Computed values

* Rb2ZnF4 [Pnma]: r²SCAN+rVV10 theoretical electronic band gap 5.52 eV
* NiFe2TiO6 [Imma]: r²SCAN+U theoretical electronic band gap 1.89 eV
* Bi2GaTe3Cl3 [P31m]: r²SCAN+rVV10 theoretical electronic band gap 1.63 eV
* RaAu2SnTe4 [I222]: HSE06 hybrid DFT theoretical electronic band gap 0.57 eV
* BaO2 [P6_3/mmc]: HSE06 hybrid DFT theoretical electronic band gap 3.48 eV
* LuO(OH) [P2_1/c]: HSE06 hybrid DFT theoretical electronic band gap 5.87 eV
* MgS2O6 [P2_1/c]: an optimally tuned hybrid theoretical electronic band gap 9.45 eV
* CsK2Bi [F-43m]: HSE06 hybrid DFT theoretical electronic band gap 0.56 eV
* rock salt NiO: r²SCANh theoretical electronic band gap 4.02 eV [lab value: band gap 3.7 eV (rock salt)]
* TlCr(SO4)2 [P-3]: r2SCAN meta-GGA theoretical electronic band gap 3.11 eV
* CaSiO3 perovskite [I4/mcm]: DFT (PBE) theoretical electronic band gap 3.74 eV
* ordered FeSe0.5S1.5 [Pm]: HSE06 hybrid DFT theoretical electronic band gap 1.90 eV
* SrRhPt2Si2 [Cmmm]: r2SCAN meta-GGA theoretical electronic band gap 0.00 eV
* α-SnS [Pnma]: rev-vdW-DF2 theoretical electronic band gap 0.82 eV [lab value: band gap 1.11 eV (orthorhombic, single crystal, 77 K, indirect, optical absorption)]
* Os4Be2Si3 [R-3m]: r2SCAN meta-GGA theoretical electronic band gap 0.00 eV
* NaLaHf2O6 [Fm-3m]: HSE06 hybrid DFT theoretical electronic band gap 4.67 eV
* HfRe2B [Pnma]: r2SCAN meta-GGA theoretical electronic band gap 0.00 eV
* La2NiCoO6 [P2_1/c]: r2SCAN meta-GGA theoretical electronic band gap 0.00 eV
* Tl2CdF4 [C2/m]: HSE06 hybrid DFT theoretical electronic band gap 3.97 eV
* K3AlP2 [Ibam]: HSE06 hybrid DFT theoretical electronic band gap 1.60 eV
* Rb2ScSe2F [P-3m1]: HSE06 hybrid DFT theoretical electronic band gap 2.38 eV
* Ba2TeCl3 [P1]: r²SCAN+rVV10 theoretical electronic band gap 1.76 eV
* LiMgCu [Pnma]: r2SCAN meta-GGA theoretical electronic band gap 0.00 eV
* Mg4Ir4SiC [C2], no spin: r2SCAN meta-GGA theoretical electronic band gap 0.00 eV